Calculations on NbV2O6 (P42/mnm) with DFT (PBEsol) yield an electronic density of states near the Fermi level (within about 0.4 eV) of 0.507 states/eV per atom, a spin polarization near the Fermi level of 86.02 % and a largest atomic spin magnetic moment of 1.344 μ_B.
Calculations on CrRu2MgZn (Pmmn, #59) with DFT (PBEsol) yield an electronic density of states near the Fermi level (within about 0.4 eV) of 0.787 states/eV per atom.
Calculations on YLuCr2O8 (I-4m2) (spins ferromagnetic) with SCAN yield an electronic density of states near the Fermi level (within about 0.4 eV) of 0.342 states/eV per atom, a spin polarization near the Fermi level of 99.97 % and a largest atomic spin magnetic moment of 1.028 μ_B.
With HSEsol, we obtain for lanthanum diantimonide (P4/nmm, #129) an electronic density of states near the Fermi level (within about 0.4 eV) of 0.553 states/eV per atom.
With DFT (PBEsol), we obtain for CoPt12Li3 (P4/mmm, #123) an electronic density of states near the Fermi level (within about 0.4 eV) of 0.781 states/eV per atom, a spin polarization near the Fermi level of -19.08 % and a largest atomic spin magnetic moment of 1.947 μ_B.
With DFT-LDA, we obtain for Nb2Ni (Cmmm, #65) (Cmmm configuration) an electronic density of states near the Fermi level (within about 0.4 eV) of 1.102 states/eV per atom.
Calculations on Pt5SSe8Te (P3m1, #156) (-1% equibiaxial strain in (0001)) with rev-vdW-DF2 (remark: doubtful) yield an electronic density of states near the Fermi level (within about 0.4 eV) of 0.324 states/eV per atom.
Calculations on HfCoGe (Pnma, #62) (+2.4% (001) biaxial strain, out-of-plane dimension fixed) with DFT (PBEsol) (remark: doubtful: the average over energy may be far from the value at the Fermi level itself, and can even change the other way) yield an electronic density of states near the Fermi level (within about 0.4 eV) of 0.714 states/eV per atom.
With DFT (PBEsol), we obtain for HfVO4 (I4_1md, #109) (uniaxially strained by +1% along [100]) an electronic density of states near the Fermi level (within about 0.4 eV) of 0.361 states/eV per atom, a spin polarization near the Fermi level of 93.93 %, a largest atomic spin magnetic moment of 0.994 μ_B, a strain energy per atom of 1.248 meV/atom and a longitudinal stress in uniaxial tension (+) or compression (−) of 3.930 GPa.
With r2SCAN meta-GGA, we obtain for IrAsO4 (C2/c, #15) an electronic density of states near the Fermi level (within about 0.4 eV) of 0.389 states/eV per atom.
Calculations on C2Si5 (R3m, #160) with DFT (PBEsol) yield an electronic density of states near the Fermi level (within about 0.4 eV) of 0.264 states/eV per atom.
With r2SCAN meta-GGA, we obtain for Hf3TaSiGe (Ama2, #40) an electronic density of states near the Fermi level (within about 0.4 eV) of 0.387 states/eV per atom and a ΔE relative to the C2 configuration of -1.303 meV/atom.